{"formula": "Rb3TlIn2O6", "sg": "C2/m", "xc": "r2SCAN meta-GGA", "vibrational free energy F_vib at T = 50 K [meV/atom]": 44, "vibrational free energy F_vib at T = 100 K [meV/atom]": 41, "vibrational free energy F_vib at T = 200 K [meV/atom]": 26, "vibrational free energy F_vib at T = 298 K [meV/atom]": 1, "vibrational free energy F_vib at T = 600 K [meV/atom]": -114, "vibrational free energy F_vib at T = 1000 K [meV/atom]": -325}
{"formula": "ordered Sn₀.₇₅Ge₀.₂₅O₂", "sg": "Immm, No. 71", "xc": "r2SCAN meta-GGA", "vibrational free energy F_vib at T = 50 K [meV/atom]": 74, "vibrational free energy F_vib at T = 100 K [meV/atom]": 73, "vibrational free energy F_vib at T = 200 K [meV/atom]": 66, "vibrational free energy F_vib at T = 298 K [meV/atom]": 52, "vibrational free energy F_vib at T = 600 K [meV/atom]": -26, "vibrational free energy F_vib at T = 1000 K [meV/atom]": -183}
{"formula": "Ag₃O₇P₂", "sg": "Imma, No. 74", "xc": "r2SCAN meta-GGA", "vibrational free energy F_vib at T = 50 K [meV/atom]": 76, "vibrational free energy F_vib at T = 100 K [meV/atom]": 72, "vibrational free energy F_vib at T = 200 K [meV/atom]": 58, "vibrational free energy F_vib at T = 298 K [meV/atom]": 37, "vibrational free energy F_vib at T = 600 K [meV/atom]": -63, "vibrational free energy F_vib at T = 1000 K [meV/atom]": -247}
{"formula": "Sr3MnAs3", "sg": "Pnma", "xc": "r2SCAN+rVV10", "vibrational free energy F_vib at T = 50 K [meV/atom]": 23, "vibrational free energy F_vib at T = 100 K [meV/atom]": 17, "vibrational free energy F_vib at T = 200 K [meV/atom]": -7, "vibrational free energy F_vib at T = 298 K [meV/atom]": -43, "vibrational free energy F_vib at T = 600 K [meV/atom]": -197, "vibrational free energy F_vib at T = 1000 K [meV/atom]": -460}
{"formula": "Ba₄P₄Si", "sg": "P4̄3n, No. 218", "xc": "r2SCAN+rVV10", "vibrational free energy F_vib at T = 50 K [meV/atom]": 30, "vibrational free energy F_vib at T = 100 K [meV/atom]": 25, "vibrational free energy F_vib at T = 200 K [meV/atom]": 2, "vibrational free energy F_vib at T = 298 K [meV/atom]": -31, "vibrational free energy F_vib at T = 600 K [meV/atom]": -174, "vibrational free energy F_vib at T = 1000 K [meV/atom]": -424}
{"formula": "Ag₂S₃SeSnSr", "sg": "P1, No. 1", "xc": "r2SCAN+rVV10", "vibrational free energy F_vib at T = 50 K [meV/atom]": 26, "vibrational free energy F_vib at T = 100 K [meV/atom]": 19, "vibrational free energy F_vib at T = 200 K [meV/atom]": -6, "vibrational free energy F_vib at T = 298 K [meV/atom]": -43, "vibrational free energy F_vib at T = 600 K [meV/atom]": -199, "vibrational free energy F_vib at T = 1000 K [meV/atom]": -465}
{"formula": "LiBaBO3", "sg": "P21/c", "xc": "r2SCAN meta-GGA", "vibrational free energy F_vib at T = 50 K [meV/atom]": 84, "vibrational free energy F_vib at T = 100 K [meV/atom]": 83, "vibrational free energy F_vib at T = 200 K [meV/atom]": 73, "vibrational free energy F_vib at T = 298 K [meV/atom]": 56, "vibrational free energy F_vib at T = 600 K [meV/atom]": -28, "vibrational free energy F_vib at T = 1000 K [meV/atom]": -191}
{"formula": "GeMnSe₃", "sg": "P2₁/m, No. 11", "xc": "r2SCAN+rVV10", "vibrational free energy F_vib at T = 50 K [meV/atom]": 26, "vibrational free energy F_vib at T = 100 K [meV/atom]": 21, "vibrational free energy F_vib at T = 200 K [meV/atom]": -2, "vibrational free energy F_vib at T = 298 K [meV/atom]": -36, "vibrational free energy F_vib at T = 600 K [meV/atom]": -184, "vibrational free energy F_vib at T = 1000 K [meV/atom]": -439}
{"formula": "HP-LaPdSn", "xc": "r2SCAN meta-GGA", "vibrational free energy F_vib at T = 50 K [meV/atom]": 18, "vibrational free energy F_vib at T = 100 K [meV/atom]": 12, "vibrational free energy F_vib at T = 200 K [meV/atom]": -17, "vibrational free energy F_vib at T = 298 K [meV/atom]": -56, "vibrational free energy F_vib at T = 600 K [meV/atom]": -223, "vibrational free energy F_vib at T = 1000 K [meV/atom]": -505}
{"formula": "C15 TaV2", "sg": "Fd-3m", "xc": "r2SCAN meta-GGA", "vibrational free energy F_vib at T = 50 K [meV/atom]": 34, "vibrational free energy F_vib at T = 100 K [meV/atom]": 32, "vibrational free energy F_vib at T = 200 K [meV/atom]": 16, "vibrational free energy F_vib at T = 298 K [meV/atom]": -11, "vibrational free energy F_vib at T = 600 K [meV/atom]": -135, "vibrational free energy F_vib at T = 1000 K [meV/atom]": -359}
{"formula": "BrCs₂N₃", "sg": "P4/mbm, No. 127", "xc": "r2SCAN+rVV10", "vibrational free energy F_vib at T = 50 K [meV/atom]": 61, "vibrational free energy F_vib at T = 100 K [meV/atom]": 54, "vibrational free energy F_vib at T = 200 K [meV/atom]": 28, "vibrational free energy F_vib at T = 298 K [meV/atom]": -8, "vibrational free energy F_vib at T = 600 K [meV/atom]": -155, "vibrational free energy F_vib at T = 1000 K [meV/atom]": -405}
{"formula": "Li₄NbO₁₂Ta₃", "sg": "R3, No. 146", "xc": "r2SCAN meta-GGA", "vibrational free energy F_vib at T = 50 K [meV/atom]": 69, "vibrational free energy F_vib at T = 100 K [meV/atom]": 68, "vibrational free energy F_vib at T = 200 K [meV/atom]": 61, "vibrational free energy F_vib at T = 298 K [meV/atom]": 46, "vibrational free energy F_vib at T = 600 K [meV/atom]": -35, "vibrational free energy F_vib at T = 1000 K [meV/atom]": -198}
{"formula": "Mn₂O₁₄P₄Si", "sg": "C2/c, No. 15", "xc": "r2SCAN+U", "vibrational free energy F_vib at T = 50 K [meV/atom]": 97, "vibrational free energy F_vib at T = 100 K [meV/atom]": 96, "vibrational free energy F_vib at T = 200 K [meV/atom]": 88, "vibrational free energy F_vib at T = 298 K [meV/atom]": 74, "vibrational free energy F_vib at T = 600 K [meV/atom]": 2, "vibrational free energy F_vib at T = 1000 K [meV/atom]": -144}
{"formula": "ordered Cd₀.₇₅Zn₀.₂₅O", "sg": "P4̄3m, No. 215", "xc": "r2SCAN meta-GGA", "vibrational free energy F_vib at T = 50 K [meV/atom]": 49, "vibrational free energy F_vib at T = 100 K [meV/atom]": 46, "vibrational free energy F_vib at T = 200 K [meV/atom]": 30, "vibrational free energy F_vib at T = 298 K [meV/atom]": 6, "vibrational free energy F_vib at T = 600 K [meV/atom]": -108, "vibrational free energy F_vib at T = 1000 K [meV/atom]": -316}
{"formula": "Be₅Pd", "sg": "F4̄3m, No. 216", "xc": "r2SCAN meta-GGA", "vibrational free energy F_vib at T = 50 K [meV/atom]": 83, "vibrational free energy F_vib at T = 100 K [meV/atom]": 82, "vibrational free energy F_vib at T = 200 K [meV/atom]": 78, "vibrational free energy F_vib at T = 298 K [meV/atom]": 67, "vibrational free energy F_vib at T = 600 K [meV/atom]": 1, "vibrational free energy F_vib at T = 1000 K [meV/atom]": -140}
{"formula": "Al₃F₁₂NaRb₂", "sg": "P2₁/m, No. 11", "xc": "r2SCAN meta-GGA", "vibrational free energy F_vib at T = 50 K [meV/atom]": 58, "vibrational free energy F_vib at T = 100 K [meV/atom]": 56, "vibrational free energy F_vib at T = 200 K [meV/atom]": 43, "vibrational free energy F_vib at T = 298 K [meV/atom]": 23, "vibrational free energy F_vib at T = 600 K [meV/atom]": -76, "vibrational free energy F_vib at T = 1000 K [meV/atom]": -265}
{"formula": "melilite-type strontium zinc silicate", "xc": "r2SCAN meta-GGA", "vibrational free energy F_vib at T = 50 K [meV/atom]": 77, "vibrational free energy F_vib at T = 100 K [meV/atom]": 75, "vibrational free energy F_vib at T = 200 K [meV/atom]": 66, "vibrational free energy F_vib at T = 298 K [meV/atom]": 49, "vibrational free energy F_vib at T = 600 K [meV/atom]": -37, "vibrational free energy F_vib at T = 1000 K [meV/atom]": -203}
{"formula": "K2SrCeSe4", "sg": "P2/m", "xc": "r2SCAN+rVV10", "vibrational free energy F_vib at T = 50 K [meV/atom]": 21, "vibrational free energy F_vib at T = 100 K [meV/atom]": 16, "vibrational free energy F_vib at T = 200 K [meV/atom]": -9, "vibrational free energy F_vib at T = 298 K [meV/atom]": -46, "vibrational free energy F_vib at T = 600 K [meV/atom]": -203, "vibrational free energy F_vib at T = 1000 K [meV/atom]": -471}
{"formula": "monoclinic zirconium molybdate", "sg": "C2/c, No. 15", "xc": "r2SCAN meta-GGA", "vibrational free energy F_vib at T = 50 K [meV/atom]": 75, "vibrational free energy F_vib at T = 100 K [meV/atom]": 73, "vibrational free energy F_vib at T = 200 K [meV/atom]": 64, "vibrational free energy F_vib at T = 298 K [meV/atom]": 48, "vibrational free energy F_vib at T = 600 K [meV/atom]": -35, "vibrational free energy F_vib at T = 1000 K [meV/atom]": -200}
{"formula": "Hg-1212 (Hg1212)", "xc": "r2SCAN meta-GGA", "vibrational free energy F_vib at T = 50 K [meV/atom]": 47, "vibrational free energy F_vib at T = 100 K [meV/atom]": 44, "vibrational free energy F_vib at T = 200 K [meV/atom]": 29, "vibrational free energy F_vib at T = 298 K [meV/atom]": 5, "vibrational free energy F_vib at T = 600 K [meV/atom]": -108, "vibrational free energy F_vib at T = 1000 K [meV/atom]": -315}
{"formula": "TiS", "sg": "P-6m2", "xc": "r2SCAN meta-GGA", "vibrational free energy F_vib at T = 50 K [meV/atom]": 54, "vibrational free energy F_vib at T = 100 K [meV/atom]": 53, "vibrational free energy F_vib at T = 200 K [meV/atom]": 45, "vibrational free energy F_vib at T = 298 K [meV/atom]": 29, "vibrational free energy F_vib at T = 600 K [meV/atom]": -61, "vibrational free energy F_vib at T = 1000 K [meV/atom]": -237}
{"formula": "CoSe₂Te", "sg": "P2₁/m, No. 11", "xc": "r2SCAN+rVV10", "vibrational free energy F_vib at T = 50 K [meV/atom]": 27, "vibrational free energy F_vib at T = 100 K [meV/atom]": 21, "vibrational free energy F_vib at T = 200 K [meV/atom]": -2, "vibrational free energy F_vib at T = 298 K [meV/atom]": -36, "vibrational free energy F_vib at T = 600 K [meV/atom]": -185, "vibrational free energy F_vib at T = 1000 K [meV/atom]": -441}
{"formula": "MnNbSi", "sg": "P6̄2m, No. 189", "xc": "r2SCAN meta-GGA", "vibrational free energy F_vib at T = 50 K [meV/atom]": 47, "vibrational free energy F_vib at T = 100 K [meV/atom]": 45, "vibrational free energy F_vib at T = 200 K [meV/atom]": 34, "vibrational free energy F_vib at T = 298 K [meV/atom]": 14, "vibrational free energy F_vib at T = 600 K [meV/atom]": -88, "vibrational free energy F_vib at T = 1000 K [meV/atom]": -282}
{"formula": "YInSe3", "sg": "P3m1", "xc": "r2SCAN+rVV10", "vibrational free energy F_vib at T = 50 K [meV/atom]": 24, "vibrational free energy F_vib at T = 100 K [meV/atom]": 19, "vibrational free energy F_vib at T = 200 K [meV/atom]": -5, "vibrational free energy F_vib at T = 298 K [meV/atom]": -41, "vibrational free energy F_vib at T = 600 K [meV/atom]": -193, "vibrational free energy F_vib at T = 1000 K [meV/atom]": -455}